Computed values

## Ba2ScHfSe6 in Fm-3m
r²SCAN+rVV10 results
enthalpy of formation: -1.86 eV atom⁻¹

## V3Mn2Ni in P4/mmm
r²SCAN results
enthalpy of formation: -0.13 eV atom⁻¹